We ran r2SCAN meta-GGA on H_i near the a-La2O3/a-SiO2 interface (d = 5.5 Å from interface 1 into a-La2O3, first shell: 1 La / 1 O (charge +2), 4 La (charge -1)) (remark: one site in one model; one charge is only metastable; the glass itself may hold the carrier; includes a wider rearrangement of the stack; not converged with the cell's size; its depth differs with its charge; the same calculation in HSE06 missed its lab check) and found that its trap energy ET − EV for the +2/+1 transition, with respect to the a-La2O3 valence band is -0.31 eV.